[PBEsol (partly with r²SCAN force constants) + T-matrix] diamond-cubic Ge, substitutional Pb (Pb_Ge), neutral (remark: not checked against measurements; the host's gap nearly or wholly closes in this functional): frequency of resonant phonon scattering = 1.4 THz
[DD-PBE0] single Cl-for-O substitution in an amorphous oxide with cation composition In:Ga:Zn = 1:3:6, mean over sites, Fermi level at the conduction band minimum, against ½Cl2 and ½O2 (remark: a learned potential made the glass; not checked against measurements; some of its traps are shallow in r2SCAN, and may ionise in a larger cell): energy of formation for charge state -1 = 2.09 eV